DFT results

vdW-DF3-opt2 run on MoAl3 (P63/mmc) finished: average DOS within approximately ±0.2 eV of the Fermi level = 0.734 states/eV per atom